Simulation summary

compound & case & theory & remark & Zr 3d5/2 BE (vs. E$_{vac}$ of the adsorbate-free surface, one-point calibration to experiment) [eV] \\
\hline
bare monoclinic ZrO2(-111) & surface Zr atom (bonded to 6 O, and to O of the adsorbate; 1.3 Å below the adsorbate-free surface's top heavy atom) beside intact adsorbed AlMe2(OiPr), coverage 0.75 per nm² & HSE06 ΔSCF on r2SCAN+rVV10 geometries & its lab check passed, but had no case like this; its calibration, in a metal, may not carry over; less sure for a transition metal in a compound & 186.85 \\